Relaxed structures from a DFT study of Ru substituting for Si at the (114)[1-10] symmetric tilt grain boundary in C11b MoSi2

They can include metastable forms and reference structures, such as a clean host or a free molecule. Learned potentials proposed many of the starting structures, and made any amorphous part.

A slab (Mo48RuSi95, net moment 0.8 μB), relaxed in r2SCAN with the first 24 atoms held:
144
Lattice="6.792 -5.9819 0 6.792 5.9819 0 0 0 35.92" pbc="T T F"
Si 2.052 0.13 16.226
Si 6.58 0.13 16.226
Si 11.108 0.13 16.226
Si 6.548 -2.53 16.537
Si 4.284 3.452 16.537
Si 8.812 3.452 16.537
Mo 6.553 -5.111 17.121
Mo 4.289 0.871 17.121
Mo 8.817 0.871 17.121
Si 4.532 -1.551 17.494
Si 9.06 -1.551 17.494
Si 6.796 4.431 17.494
Si 7.612 -3.339 18.455
Si 5.348 2.643 18.455
Si 9.876 2.643 18.455
Mo 2.321 -0.945 18.718
Mo 6.849 -0.945 18.718
Mo 11.377 -0.945 18.718
Si 2.659 1.523 19.21
Si 7.187 1.523 19.21
Si 11.715 1.523 19.21
Si 4.719 -1.729 19.872
Si 9.247 -1.729 19.872
Si 6.983 4.253 19.872
Si 4.022 -2.664 6.495
Si 8.549 -2.664 6.495
Si 6.286 3.318 6.495
Mo 2.046 0.941 6.883
Mo 6.574 0.941 6.883
Mo 11.102 0.941 6.883
Si 1.989 -1.564 7.262
Si 6.517 -1.564 7.262
Si 11.045 -1.564 7.261
Si 6.567 -4.23 7.659
Si 4.303 1.751 7.659
Si 8.831 1.751 7.659
Mo 4.311 -0.801 8.266
Mo 8.839 -0.801 8.266
Mo 6.575 5.181 8.266
Si 4.335 -3.384 8.798
Si 8.863 -3.384 8.798
Si 6.599 2.598 8.798
Si 2.05 0.057 9.235
Si 6.578 0.057 9.235
Si 11.106 0.057 9.235
Mo 6.579 -2.504 9.715
Mo 4.315 3.478 9.714
Mo 8.843 3.478 9.715
Si 6.58 -5.055 10.209
Si 4.316 0.927 10.209
Si 8.844 0.927 10.209
Si 4.318 -1.641 10.687
Si 8.846 -1.641 10.687
Si 6.582 4.341 10.687
Mo 2.051 1.774 11.224
Mo 6.579 1.774 11.224
Mo 11.106 1.774 11.224
Si 2.053 -0.785 11.706
Si 6.581 -0.785 11.707
Si 11.109 -0.785 11.706
Si 6.58 -3.359 12.182
Si 4.316 2.623 12.182
Si 8.844 2.623 12.182
Mo 4.315 0.063 12.678
Mo 8.843 0.063 12.678
Mo 13.371 0.063 12.678
Si 4.314 -2.508 13.21
Si 8.842 -2.508 13.21
Si 6.578 3.474 13.21
Si 2.051 0.905 13.679
Si 6.579 0.905 13.679
Si 11.107 0.905 13.679
Mo 2.054 -1.634 14.178
Mo 6.582 -1.634 14.178
Mo 11.11 -1.634 14.178
Si 6.581 -4.227 14.678
Si 4.317 1.755 14.678
Si 8.845 1.755 14.678
Si 4.311 -0.773 15.113
Si 8.839 -0.773 15.113
Si 6.575 5.209 15.113
Mo 4.327 -3.341 15.626
Mo 8.855 -3.341 15.626
Mo 6.591 2.641 15.625
Mo 7.046 -5.199 20.283
Mo 4.782 0.782 20.282
Mo 9.309 0.783 20.284
Si 6.971 -2.631 20.787
Si 4.708 3.348 20.781
Si 9.235 3.348 20.782
Si 2.488 -0.049 21.235
Si 7.016 -0.047 21.238
Si 11.543 -0.048 21.235
Mo 4.737 -3.475 21.733
Mo 9.267 -3.476 21.731
Mo 7.003 2.506 21.727
Si 4.747 -0.905 22.275
Si 9.271 -0.905 22.275
Si 7.009 5.078 22.274
Si 7.003 -4.331 22.713
Si 4.74 1.647 22.713
Si 9.267 1.647 22.716
Mo 2.489 -1.773 23.213
Mo 7.013 -1.768 23.217
Mo 11.538 -1.772 23.212
Si 2.478 0.784 23.731
Si 7.009 0.786 23.743
Si 11.537 0.786 23.735
Si 4.747 -2.627 24.202
Si 9.272 -2.63 24.198
Si 7.012 3.349 24.197
Mo 0.218 -0.058 24.684
Mo 4.737 -0.066 24.695
Mo 9.282 -0.069 24.698
Si 7.008 -3.461 25.232
Si 4.749 2.498 25.221
Si 9.274 2.499 25.23
Si 2.479 -0.912 25.709
Si 11.542 -0.913 25.703
Si 7.008 -0.864 25.782
Mo 2.469 1.643 26.181
Mo 11.55 1.645 26.187
Mo 7.011 1.664 26.16
Si 4.751 -1.775 26.684
Si 9.278 -1.79 26.679
Si 7.004 4.205 26.666
Si 7.035 -5.221 27.133
Si 9.28 0.743 27.148
Si 4.731 0.751 27.144
Mo 4.753 3.329 27.636
Mo 9.268 3.328 27.648
Mo 7.01 -2.588 27.674
Si 11.555 -0.093 28.236
Si 2.456 -0.065 28.276
Ru 7.009 0.13 28.54
Si 9.276 -3.491 28.617
Si 4.69 -3.437 28.619
Si 7.012 2.569 28.59
Mo 9.314 -0.976 29.018
Mo 4.701 -0.929 29.024
Mo 7.01 5.077 29.015
Si 6.742 -4.48 29.443
Si 5.066 1.428 29.474
Si 8.95 1.378 29.487

A slab (Mo48RuSi95, net moment 1.7 μB), relaxed in r2SCAN with the first 24 atoms held:
144
Lattice="6.792 -5.9819 0 6.792 5.9819 0 0 0 35.92" pbc="T T F"
Si 2.052 0.13 16.226
Si 6.58 0.13 16.226
Si 11.108 0.13 16.226
Si 6.548 -2.53 16.537
Si 4.284 3.452 16.537
Si 8.812 3.452 16.537
Mo 6.553 -5.111 17.121
Mo 4.289 0.871 17.121
Mo 8.817 0.871 17.121
Si 4.532 -1.551 17.494
Si 9.06 -1.551 17.494
Si 6.796 4.431 17.494
Si 7.612 -3.339 18.455
Si 5.348 2.643 18.455
Si 9.876 2.643 18.455
Mo 2.321 -0.945 18.718
Mo 6.849 -0.945 18.718
Mo 11.377 -0.945 18.718
Si 2.659 1.523 19.21
Si 7.187 1.523 19.21
Si 11.715 1.523 19.21
Si 4.719 -1.729 19.872
Si 9.247 -1.729 19.872
Si 6.983 4.253 19.872
Si 6.216 3.336 6.449
Si 3.959 -2.66 6.456
Ru 7.917 -2.846 6.813
Mo 2.157 0.862 6.896
Mo 10.978 0.917 6.885
Mo 6.579 0.967 6.873
Si 6.223 -1.433 7.045
Si 1.958 -1.575 7.28
Si 10.995 -1.609 7.271
Si 6.411 -4.36 7.629
Si 8.796 1.723 7.739
Si 4.34 1.756 7.685
Mo 4.285 -0.803 8.295
Mo 8.853 -0.768 8.31
Mo 6.54 5.179 8.278
Si 4.314 -3.382 8.771
Si 8.979 -3.402 8.794
Si 6.587 2.604 8.783
Si 2.017 0.054 9.246
Si 6.566 0.055 9.21
Si 11.089 0.053 9.248
Mo 6.577 -2.502 9.668
Mo 4.331 3.478 9.739
Mo 8.825 3.485 9.722
Si 6.571 -5.044 10.192
Si 4.319 0.92 10.223
Si 8.833 0.927 10.222
Si 4.33 -1.65 10.691
Si 8.848 -1.646 10.69
Si 6.585 4.35 10.698
Mo 2.051 1.776 11.21
Mo 6.578 1.768 11.226
Mo 11.106 1.78 11.222
Si 2.055 -0.786 11.712
Si 6.572 -0.794 11.696
Si 11.11 -0.782 11.719
Si 6.585 -3.352 12.154
Si 4.318 2.619 12.19
Si 8.841 2.621 12.188
Mo 4.312 0.062 12.681
Mo 8.839 0.059 12.68
Mo 13.371 0.068 12.681
Si 4.315 -2.51 13.211
Si 8.84 -2.509 13.21
Si 6.577 3.476 13.212
Si 2.049 0.904 13.679
Si 6.578 0.905 13.679
Si 11.107 0.907 13.678
Mo 2.054 -1.634 14.18
Mo 6.582 -1.635 14.174
Mo 11.108 -1.634 14.18
Si 6.58 -4.224 14.674
Si 4.317 1.754 14.681
Si 8.844 1.754 14.68
Si 4.313 -0.774 15.114
Si 8.838 -0.774 15.115
Si 6.575 5.211 15.113
Mo 4.326 -3.341 15.626
Mo 8.854 -3.341 15.624
Mo 6.59 2.64 15.627
Mo 7.045 -5.198 20.284
Mo 4.782 0.784 20.284
Mo 9.309 0.784 20.284
Si 6.971 -2.632 20.782
Si 4.707 3.349 20.782
Si 9.235 3.35 20.782
Si 2.488 -0.047 21.236
Si 7.016 -0.047 21.236
Si 11.544 -0.047 21.236
Mo 4.738 -3.473 21.734
Mo 9.266 -3.473 21.734
Mo 7.002 2.509 21.734
Si 4.746 -0.902 22.273
Si 9.273 -0.902 22.273
Si 7.01 5.08 22.273
Si 7.003 -4.332 22.713
Si 4.739 1.65 22.713
Si 9.267 1.65 22.713
Mo 2.486 -1.769 23.214
Mo 7.014 -1.769 23.214
Mo 11.541 -1.769 23.214
Si 2.48 0.79 23.738
Si 7.008 0.79 23.738
Si 11.536 0.79 23.738
Si 4.748 -2.625 24.2
Si 9.276 -2.625 24.2
Si 7.012 3.357 24.2
Mo 0.217 -0.057 24.69
Mo 4.745 -0.057 24.69
Mo 9.273 -0.057 24.69
Si 7.013 -3.47 25.229
Si 4.749 2.512 25.229
Si 9.277 2.512 25.229
Si 2.482 -0.901 25.708
Si 7.01 -0.901 25.708
Si 11.538 -0.901 25.708
Mo 2.482 1.649 26.192
Mo 7.01 1.649 26.192
Mo 11.538 1.649 26.192
Si 4.745 -1.771 26.679
Si 9.273 -1.771 26.679
Si 7.009 4.21 26.679
Si 7.031 -5.211 27.121
Si 4.767 0.771 27.121
Si 9.295 0.771 27.121
Mo 7.006 -2.631 27.639
Mo 4.742 3.351 27.639
Mo 9.27 3.351 27.639
Si 2.47 -0.079 28.255
Si 6.998 -0.079 28.255
Si 11.526 -0.079 28.255
Si 4.682 -3.392 28.65
Si 9.21 -3.392 28.65
Si 6.946 2.59 28.65
Mo 4.742 -0.885 29.031
Mo 9.27 -0.885 29.031
Mo 7.006 5.097 29.031
Si 6.708 -4.49 29.423
Si 4.444 1.492 29.423
Si 8.972 1.492 29.423

A slab (Mo48RuSi95, net moment 1.4 μB), relaxed in r2SCAN with the first 24 atoms held:
144
Lattice="6.792 -5.9819 0 6.792 5.9819 0 0 0 35.92" pbc="T T F"
Si 2.052 0.13 16.226
Si 6.58 0.13 16.226
Si 11.108 0.13 16.226
Si 6.548 -2.53 16.537
Si 4.284 3.452 16.537
Si 8.812 3.452 16.537
Mo 6.553 -5.111 17.121
Mo 4.289 0.871 17.121
Mo 8.817 0.871 17.121
Si 4.532 -1.551 17.494
Si 9.06 -1.551 17.494
Si 6.796 4.431 17.494
Si 7.612 -3.339 18.455
Si 5.348 2.643 18.455
Si 9.876 2.643 18.455
Mo 2.321 -0.945 18.718
Mo 6.849 -0.945 18.718
Mo 11.377 -0.945 18.718
Si 2.659 1.523 19.21
Si 7.187 1.523 19.21
Si 11.715 1.523 19.21
Si 4.719 -1.729 19.872
Si 9.247 -1.729 19.872
Si 6.983 4.253 19.872
Si 4.062 -2.679 6.529
Si 6.324 3.266 6.499
Mo 2.035 0.924 6.905
Mo 6.591 0.889 6.916
Mo 11.079 0.914 6.908
Si 1.996 -1.51 7.241
Si 6.607 -1.648 7.291
Si 11.036 -1.612 7.277
Si 6.571 -4.213 7.648
Si 4.303 1.744 7.681
Si 8.829 1.743 7.653
Mo 4.339 -0.815 8.266
Mo 8.838 -0.768 8.293
Mo 6.547 5.164 8.259
Si 8.833 -3.304 8.658
Si 4.349 -3.409 8.811
Si 6.592 2.578 8.8
Si 11.106 0.04 9.25
Si 2.053 0.079 9.22
Si 6.574 0.032 9.258
Mo 6.569 -2.514 9.738
Mo 4.323 3.471 9.73
Mo 8.841 3.485 9.701
Si 6.586 -5.054 10.2
Si 4.308 0.929 10.203
Si 8.846 0.913 10.21
Si 8.845 -1.655 10.681
Si 4.317 -1.644 10.688
Si 6.577 4.337 10.685
Mo 2.05 1.773 11.211
Mo 6.584 1.768 11.228
Mo 11.101 1.77 11.231
Si 2.05 -0.787 11.7
Si 6.584 -0.793 11.711
Si 11.105 -0.79 11.708
Si 6.58 -3.365 12.184
Si 4.315 2.618 12.181
Si 8.844 2.623 12.178
Mo 4.315 0.061 12.679
Mo 8.843 0.061 12.687
Mo 13.371 0.061 12.678
Si 4.314 -2.51 13.211
Si 8.842 -2.508 13.205
Si 6.577 3.473 13.209
Si 2.05 0.909 13.667
Si 6.579 0.902 13.681
Si 11.106 0.902 13.681
Mo 2.054 -1.633 14.179
Mo 6.581 -1.637 14.184
Mo 11.111 -1.636 14.182
Si 6.582 -4.228 14.678
Si 4.316 1.754 14.677
Si 8.845 1.756 14.677
Si 4.31 -0.773 15.112
Si 8.839 -0.775 15.114
Si 6.577 5.209 15.112
Mo 4.326 -3.342 15.63
Mo 8.855 -3.342 15.626
Mo 6.591 2.64 15.628
Mo 7.045 -5.2 20.283
Mo 4.78 0.783 20.284
Mo 9.31 0.784 20.284
Si 6.97 -2.633 20.777
Si 4.708 3.35 20.785
Si 9.235 3.35 20.785
Si 2.487 -0.047 21.238
Si 7.016 -0.046 21.235
Si 11.544 -0.048 21.237
Mo 4.738 -3.474 21.734
Mo 9.265 -3.474 21.734
Mo 7.002 2.508 21.733
Si 4.742 -0.903 22.27
Si 9.274 -0.902 22.271
Si 7.008 5.079 22.28
Si 7.002 -4.338 22.703
Si 4.738 1.652 22.715
Si 9.268 1.652 22.715
Mo 2.486 -1.769 23.219
Mo 7.013 -1.769 23.205
Mo 11.539 -1.769 23.219
Si 2.478 0.79 23.744
Si 7.007 0.793 23.736
Si 11.537 0.79 23.744
Si 4.743 -2.621 24.201
Si 9.276 -2.62 24.201
Si 7.01 3.353 24.204
Mo 0.218 -0.061 24.695
Mo 4.74 -0.055 24.689
Mo 9.279 -0.054 24.69
Si 7.009 -3.515 25.166
Si 4.738 2.517 25.241
Si 9.281 2.517 25.241
Si 2.477 -0.894 25.725
Si 7.008 -0.893 25.689
Si 11.539 -0.895 25.725
Mo 2.469 1.653 26.207
Mo 7.009 1.657 26.182
Mo 11.549 1.653 26.207
Si 4.746 -1.779 26.674
Si 9.273 -1.779 26.675
Si 7.009 4.212 26.692
Si 4.757 0.768 27.111
Si 9.263 0.768 27.112
Si 7.009 -5.188 27.191
Mo 7.009 -2.625 27.577
Mo 4.725 3.343 27.66
Mo 9.294 3.343 27.66
Si 2.477 -0.062 28.33
Si 11.538 -0.062 28.329
Si 7.009 0.046 28.36
Si 4.752 -3.443 28.722
Si 9.26 -3.443 28.724
Si 7.009 2.546 28.664
Mo 4.832 -0.931 29.029
Mo 9.184 -0.932 29.031
Mo 7.006 5.059 29.034
Si 4.677 1.462 29.433
Si 9.314 1.465 29.435
Si 6.983 -4.594 29.699
Ru 7.008 -2.315 29.992
